DFT results

With r2SCAN, we obtain for SnSi7 (P3m1) (+1.2% biaxial strain in the (0001) plane) a strain energy of 3.913 meV atom⁻¹, a ⟨σ∥⟩ (tension positive) of 2.384 GPa and a near-Fermi-level density of states (DOS, window half-width ≈ 0.2 eV) of 0.057 states/eV per atom.

Calculations on NNbV (P31m, #157) with HSE06 (remark: doubtful: it includes the strain energy of another functional's geometry) yield an E_f of -1.01 eV/atom.

With PBEsol, we obtain for Ti3Ir2Ga3 (P-62m) an E_f of -0.67 eV/atom.

Calculations on Mg2O3Zn (Immm, #71) (+1.2% [010]/[100] shear strain) with HSE06 yield a theoretical minimum vertical band gap of 5.317 eV.

Calculations on CGe2Si2 (R3m) with PET-OMAD-S (machine-learned potential) yield a volume of 16.6 Å³/atom.

Calculations on Ca2LaN2 (R-3m, #166) with rVV10 yield a volume of 22.3 Å³/atom.

With BLYP+D4, we obtain for ordered BeCdS0.5Te1.5 (Pmm2, #25) (keeping the Be2Hg2STe3 lattice) (remark: without LO-TO splitting) a highest phonon wavenumber at q = 0 (without LO–TO splitting) of 489 cm⁻¹.

Calculations on AsB2K6P3 (P1, #1) with HSE06 yield a theoretical minimum vertical band gap of 2.547 eV.

Calculations on Al2RhTi (I4/mmm, #139) (at 4.5 GPa) with HISS (remark: without LO-TO splitting) yield a highest phonon wavenumber at q = 0 (without LO–TO splitting) of 363 cm⁻¹.

With SevenNet-0 (machine-learned potential), we obtain for BRe (Pnma, #62) a volume of 10.4 Å³/atom.

Calculations on Cr3MnW2 (Amm2, #38) with MS1 yield a volume of 12.7 Å³/atom.

With optB88-vdW, we obtain for In2S2Te (Immm, #71) a volume of 28.4 Å³/atom.

Calculations on ordered Sc0.5In0.5YN2 (C2/m, #12) with PET-OMat-S+D3(BJ) (machine-learned potential) yield a polycrystalline shear modulus in the Voigt-Reuss-Hill approximation of 106.1 GPa, a Young's modulus (Voigt–Reuss–Hill average) of 263.0 GPa, a Voigt-Reuss-Hill Poisson ratio ν_VRH of 0.239, a vL (polycrystal) of 7.066 km/s, a S-wave velocity of the polycrystalline material of 4.136 km/s and a θD from elastic constants of 578.1 K.

With PET-MAD-S 1.6 (machine-learned potential), we obtain for BeHgGeTe4 (I-4) a volume of 30.5 Å³/atom.

With PBEsol, we obtain for ordered CaGa2Se3.5S0.5 (Pm, #6) an E_f of -1.01 eV/atom.

With PET-OMat-S (machine-learned potential), we obtain for ordered Sn0.75Ge0.25O2 (Immm, #71) a lattice thermal conductivity at 300 K, averaged over x, y and z of 19.86 W m-1 K-1 and an average κL at 300 K (isotopically pure) of 20.55 W m-1 K-1.